With rev-vdW-DF2//r²SCAN+rVV10, we obtain for the reaction [C2H5O]* + MoO2Cl2 → Cl* + [C2H5O]MoO2Cl at a full inhibitor layer of ethanol (bound by EtOH + OH* → C2H5O* + H2O; 5.9 per nm²) on amorphous HfO2 film surface with an areal OH density of 6.7/nm² (1.19 nm² periodic slab model) (remark: not checked against measurements; from a constrained structure, not a true saddle; one patch of a glass that a learned potential made; the constraint may raise the top) an apparent activation energy relative to the separated reactants of 0.06 eV and an activation barrier relative to the adsorbed state of 0.52 eV.
Calculations on intact adsorbed HfBr4 on W(110) (clean surface) (at a coverage of 0.88/nm²) with r²SCAN on r²SCAN+rVV10 geometries (remark: at best metastable, as a reacted form is lower) yield a work function with the adsorbate present of 4.42 eV.